Simulation summary

SbTe₄ (P2₁/m), (102)-oriented surface / r²SCAN+rVV10 / vacuum work function 4.6 eV
Cu(BF4)F (Pnma) / r²SCAN+U+rVV10 / volume per atom 11 A^3/atom
Si₃B₄O₁₂ (C2) / HSE06 / calculated energy gap 7.7 eV
PaRuSiP₇ (P3̄) / HSE06 / calculated energy gap 0.9 eV
YTa2O5N (Pna21), (210) surface / r²SCAN / surface energy σ 1.3 J/m^2
tetragonal TlInTe2 (I4/mcm), temperature: 300 / r²SCAN+rVV10 / phonon thermal conductivity along the c axis at 300 K from r2SCAN Boltzmann transport calculations 1.00 W/m-K; vs experiment: thermal conductivity 0.5 W/(m K) (TlSe type)
HgTe6 (C2) / HSE06 / calculated energy gap 1.0 eV
Ba₃AgHgSb₃ (P6̄) / r²SCAN / volume per atom 36 A^3/atom